Formula & Symmetry & Case & Method & Remark & Result \\
\hline
diamond cubic silicon & Fd$\bar{3}$m & Au–H defect pair ($\mathrm{Au_{Si}}$–$\mathrm{H_{i}}$), charge 0, spin 1, about Cs symmetry, nucleus: Si with 3 Si at 2.33 to 2.35 Å and 1 Au at 2.48 Å, 2.48 Å from the atom with the most spin, mean of 2 alike & r²SCAN on HSE06 geometries & the ground state is unsure & N↑ − N↓ in the atom's Voronoi cell 0.266 electrons \\
hafnium silicate (HfSiO$_4$) & I4$_1$/amd & vacancy–H defect pair ($\mathrm{Vac_{O}}$–$\mathrm{H_{i}}$), charge -2, spin 1/2, about C1 symmetry, nucleus: Si with 3 O at 1.70 to 1.72 Å, 2.7 Å from the atom with the most spin & DD-PBE0 on HSE06 geometries & - & N↑ − N↓ in the atom's Voronoi cell 0.087 electrons \\
4H-silicon carbide & P6$_3$mc & Ta at an interstitial site, 4H polytype, charge 0, spin 1/2, about C3v symmetry, nucleus: Si with 4 C at 1.86 to 1.88 Å, 4.98 Å from the atom with the most spin, mean of 3 alike & PBEsol on HSE06 geometries & - & N↑ − N↓ in the atom's Voronoi cell 0.004 electrons \\
diamond-cubic germanium & Fd$\bar{3}$m & Ge interstitial, at the measured lattice, charge +1, spin 1/2, about Cs symmetry, nucleus: Ge with 4 Ge at 2.44 to 2.45 Å, 5.68 Å from the atom with the most spin, mean of 2 alike & PBEsol on HSE06 geometries & this charge is never the stable one & N↑ − N↓ in the atom's Voronoi cell 0.021 electrons \\
zinc-blende GaP & F-43m & vacancy of Ga next to a vacancy of P, charge -1, spin 1/2, about Cs symmetry, nucleus: Ga with 4 P at 2.36 to 2.38 Å, 3.73 Å from the atom with the most spin, mean of 2 alike & r²SCAN on HSE06 geometries & this charge is never the stable one & N↑ − N↓ in the atom's Voronoi cell 0.008 electrons \\
monoclinic hafnium oxide & - & Hf-site Fe, charge -1, spin 5/2, about C1 symmetry, nucleus: Fe with 6 O at 1.96 to 2.30 Å, part of the defect and with the most spin & r²SCAN on HSE06 geometries & - & N↑ − N↓ in the atom's Voronoi cell 4.196 electrons \\
α-quartz SiO2 & P3221 & P on Si's site next to interstitial H, charge +1, spin 1/2, about C1 symmetry, nucleus: Si with 4 O at 1.59 to 1.68 Å, 2.83 Å from the atom with the most spin & r²SCAN on HSE06 geometries & this charge is never the stable one & N↑ − N↓ in the atom's Voronoi cell 0.001 electrons \\
beta-silicon nitride & P6$_3$/m & Si-site Ge, charge -1, spin 1/2, about Cs symmetry, nucleus: Si with 4 N at 1.65 to 1.74 Å, 3.03 Å from the atom with the most spin, mean of 2 alike & DD-PBE0 on HSE06 geometries & this charge is never the stable one & N↑ − N↓ in the atom's Voronoi cell 0.031 electrons \\
corundum (alumina) & - & W at an interstitial site, charge +1, spin 1/2, about Ci symmetry, nucleus: Al with 6 O at 1.83 to 2.01 Å, 2.86 Å from the atom with the most spin, mean of 2 alike & HSE06 & - & N↑ − N↓ in the atom's Voronoi cell 0.005 electrons; s-projected spin magnetization within the atom's PAW sphere 0.001 electrons; l = 1 component of the spin population in the atom's PAW sphere -0.001 electrons; d-orbital spin population in the atom's PAW sphere 0.002 electrons \\
zinc-blende SiGe & - & B–vacancy defect pair ($\mathrm{B_{Si}}$–$\mathrm{Vac_{Si}}$), an ordered alloy, charge -1, spin 1, about Cs symmetry, nucleus: Si with 4 Ge at 2.40 to 2.42 Å, 2.42 Å from the atom with the most spin, mean of 2 alike & PBEsol on HSE06 geometries & - & N↑ − N↓ in the atom's Voronoi cell 0.054 electrons \\
sinoite (disilicon dinitride oxide) & - & Si-site Fe, charge +1, spin 3/2, about C1 symmetry, nucleus: Fe with 1 O at 1.74 Å and 3 N at 1.79 to 1.80 Å, part of the defect and with the most spin & HSE06 & the ground state is unsure & N↑ − N↓ in the atom's Voronoi cell 3.036 electrons; s-projected spin magnetization within the atom's PAW sphere 0.016 electrons; l = 1 component of the spin population in the atom's PAW sphere 0.045 electrons; d-orbital spin population in the atom's PAW sphere 2.917 electrons \\
rutile tin dioxide & P4$_2$/mnm & Sn-site Mg, charge +1, spin 3/2, about Cs symmetry, nucleus: Sn with 6 O at 2.00 to 2.18 Å, 2.18 Å from the atom with the most spin, mean of 2 alike & HSE06 & a lower, rearranged state exists; the ground state is unsure & N↑ − N↓ in the atom's Voronoi cell -0.006 electrons; s-projected spin magnetization within the atom's PAW sphere -0.003 electrons; l = 1 component of the spin population in the atom's PAW sphere -0.007 electrons; d-orbital spin population in the atom's PAW sphere -0.003 electrons; atomic f spin population ρ$_f$ (PAW sphere) 0.001 electrons \\
C & Fd-3m & F on C's site, charge +2, spin 1/2, about C3v symmetry, nucleus: F with 1 C at 1.46 Å, part of the defect, 1.95 Å from the atom with the most spin & PBEsol on HSE06 geometries & - & N↑ − N↓ in the atom's Voronoi cell 0.064 electrons \\
IGZO (InGaZnO$_4$) & P2/m & F at an interstitial site, Ga and Zn ordered in rows, charge 0, spin 1/2, about Cs symmetry, nucleus: F with 2 Zn at 1.93 Å and 1 Ga at 2.03 Å, part of the defect, 2.31 Å from the atom with the most spin & PBEsol on HSE06 geometries & - & N↑ − N↓ in the atom's Voronoi cell 0.036 electrons \\